First-principles data

crystal; system; method; remark; result
the second transition state in the aqueous cleavage of the Si-H bond of Si(GeH3)2(OH)-H (a cluster model of SiGe) by water; "3 further explicit waters, in pure water, associative path; at this point: Si-H breaks and H transfer"; ωB97M-V/SMD//B3LYP-D4; -; "Si-H Wiberg bond order (bond to the leaving group) 0.39; intrinsic atomic orbital charge on the central Si 1.03 e; intrinsic atomic orbital charge on the leaving H -0.31 e"
amorphous Al2O3; reaction Al-O + HBr → Al-Br + H-O of one molecule with one Al-O bond, at one 1.91 Å bond picked as typical, with the attacked Al bonded to 5 O, and the leaving O to 4 Al at angles of 91°, 92° and 156° to the bond; r2SCAN+rVV10; "this method missed its lab check on reaction energies; a learned potential made the glass; other bonds change too; the search is unsure in glasses with a metal; the molecule falls apart with no barrier; the attacked bond doesn't fully break"; "free energy of reaction (each gas at 1 bar, 25 °C) 3.67 eV; free energy of reaction (each gas at 1 bar, 400 °C) 4.30 eV; free energy of reaction (each gas at 1 bar, 900 °C) 5.11 eV"